Calculated properties

Q: What does PBEsol ΔSCF on r2SCAN+rVV10 geometries give for a surface Si atom (bonded to 3 N, and to Cl of the adsorbate; 0.3 Å below the adsorbate-free surface's top heavy atom; Si-N 1.60 to 1.77 Å, Si-adsorbate Cl 2.19 Å) beside intact adsorbed Si2Cl6 on bare (0001) face of beta-Si<sub>3</sub>N<sub>4</sub> (coverage 0.67 per nm²) (remark: its lab check passed, but had no case like this; the surface is metastable, as it has a lower form; partly dissociated, with a bond stretched by over 18%; at best metastable, as a reacted form is lower)?
A: The core-level Si 2p3/2 binding energy (from the vacuum level of the adsorbate-free surface, calibrated to one measured line) is 106.82 eV and the core-level Si 2p3/2 binding-energy shift (relative to the substrate's own line) is 0.09 eV.

Q: What does r2SCAN with semicore states give for an O atom (bonded to 2 Ga and 2 Zn at 1.84 to 2.22 Å) in amorphous gallium zinc oxide with an atomic Ga:Zn ratio of 1:1 (defect-free, quenched sample 7) (remark: such values missed their lab check; a learned potential made the glass)?
A: The quadrupole coupling C_Q of ¹⁷O is -4.10 MHz.

Q: What does RPBE on rescaled r2SCAN geometries give for an unsupported (111) film with a thickness of 1.53 nm, made of intermetallic Al<sub>2</sub>Sc in Fd-3m (13 atomic layers, both faces Al-terminated and cut 1.64 Å above the next Sc layer, 300 K, current along [1-21]) (remark: not checked against measurements)?
A: The ballistic conductance per width (Fermi level shifted by -0.2 eV) is 10.5 G₀/nm, the ballistic conductance per width (Fermi level shifted by -0.1 eV) is 9.11 G₀/nm, the ballistic conductance per width (Fermi level shifted by +0.1 eV) is 7.93 G₀/nm and the ballistic conductance per width (Fermi level shifted by +0.2 eV) is 6.50 G₀/nm.

Q: What does r2SCAN molecular dynamics give for the Ga primary knock-on atom (PKA) in indium gallium arsenide (InGaAs<sub>2</sub>) (CuAu-ordered zinc blende structure, bonded to 4 As, 144-atom cell at 0 K, kicked along [0.32 -1 -0.62], 23° from pointing at a bonded neighbour, on a line that passes 1.0 Å from the As atom 2.3 Å ahead, one trajectory after a recoil of 24.8 eV)?
A: The kinetic energy of the struck atom (at 58.37 fs) is 4.57 eV, the kinetic energy of the struck atom (at 87.13 fs) is 0.05 eV, the kinetic energy of the struck atom (at 128.64 fs) is 0.25 eV, the kinetic energy of the struck atom (at 194.22 fs) is 0.48 eV, the kinetic energy of the struck atom (at 296.24 fs) is 0.31 eV and the kinetic energy of the struck atom (at 436.59 fs) is 0.28 eV.

Q: What does hybrid DFT (HSE06) give for Sn on Hf's site next to interstitial N in monoclinic HfO2 in P21/c (charge +2, spin 1/2, about C1 symmetry, nucleus: Hf with 7 O at 2.02 to 2.24 Å and 1 N at 2.60 Å, 2.6 Å from the atom with the most spin) (remark: the isotropic part lacks core polarization)?
A: The isotropic ¹⁷⁷Hf hyperfine coupling a is 9.20 MHz and the axial ¹⁷⁷Hf hyperfine coupling b (A∥ = a + 2b) is 0.76 MHz.

Task: estimate the r2SCAN+rVV10 result for F<sub>2</sub> on a free-standing WS<sub>2</sub> monolayer (coverage 0.72 per nm², intact) (remark: at best metastable, as a reacted form is lower in r2SCAN+rVV10).
Answer: net Bader charge on the adsorbate -0.02 e and vacuum level shift on adsorption 0.00 eV

Q: What does HISS give for Ga-site Re in zincblende gallium(III) phosphide (net spin 1 μB at charge +1 and 0 μB at charge 0) (remark: such values missed their lab check)?
A: The relaxation energy (charge +1, from the geometry of charge 0) is 0.10 eV, the Huang Rhys factor (charge +1, from the geometry of charge 0) is 3.6, the effective phonon energy (charge +1, along the +1/0 configuration coordinate) is 24 meV, the relaxation energy (charge 0, from the geometry of charge +1) is 0.10 eV, the Huang Rhys factor (charge 0, from the geometry of charge +1) is 3.6 and the effective phonon energy (charge 0, along the +1/0 configuration coordinate) is 25 meV.

Task: estimate the PBEsol on HSE06 geometries result for a complex of Si-site Ge and Si-site Ga in alpha-quartz silicon dioxide (charge 0, spin 1/2, about C1 symmetry, nucleus: Ga with 4 O at 1.75 to 2.01 Å, part of the defect, 2.01 Å from the atom with the most spin) (remark: HSE06, which gave the structure, may spread the hole too far; the isotropic part lacks core polarization).
Answer: isotropic ⁶⁹Ga hyperfine coupling a -60.1 MHz and axial ⁶⁹Ga hyperfine coupling b (A∥ = a + 2b) -1.87 MHz

Task: estimate the harmonic transition-state theory on r2SCAN+rVV10//rev-vdW-DF2 result for the reaction CH3OH* → CH3* + OH* on Rh(211) precovered with 5.6 Cl per nm² (1.07 nm² cell) (remark: the same calculation in rev-vdW-DF2 missed its lab check on clean surfaces' barriers; the slab's lower magnetic state isn't used).
Answer: log10 of the forward rate constant in s⁻¹ (200 °C) -7.3, log10 of the forward rate constant in s⁻¹ (300 °C) -3.9, log10 of the forward rate constant in s⁻¹ (400 °C) -1.4, log10 of the backward rate constant in s⁻¹ (300 °C, per site at unit coverages) -2.8 and log10 of the reaction probability per collision from the gas (300 °C, if the layer doesn't block it) -12.6

Task: estimate the r2SCAN+rVV10 result for substitutional Mn_Al at the coincidence boundary between Al<sub>3</sub>Sc (111) and two graphene sheets (one solute atom per 0.87 nm², matched at 3:16 surface cells, rotated by 30°, graphene strained by 1.8% and 1.8%) (remark: the same calculation in r2SCAN missed its lab check; an idealized interface, with no sites tried inside the graphene).
Answer: Rice-Wang change in the work of separation per solute atom (negative if embrittling) (solute on the Al3Sc fracture surface) 0.03 eV and change in the work of separation per area (solute on the Al3Sc fracture surface) 0.01 J/m²

Task: estimate the r2SCAN+rVV10 result for single Re atom on freestanding 1T-PtSe<sub>2</sub> monolayer with two Se vacancies at nearest sites on opposite faces (where it lands).
Answer: Bader charge of Re 0.68 e, Hirshfeld moment of Re 2.82 μB, net spin moment 3 μB and shortest Re-Pt distance 2.48 Å

Task: estimate the RPBE//rev-vdW-DF2 result for the reaction Al(N(CH3)2)2(CH3)* → Al(N(CH3)2)(CH3)* + N(CH3)2* on Al-terminated Al3Ti(110) precovered with 8.6 C per nm² (1.4 nm² cell) (remark: this method puts whole depositions too far uphill; the surface itself rearranges; the layer rearranges into a lower form than its reference; the layer has a lower arrangement that the search missed; may include a further rebuilding of the surface).
Answer: reaction energy (each species adsorbed separately) -0.57 eV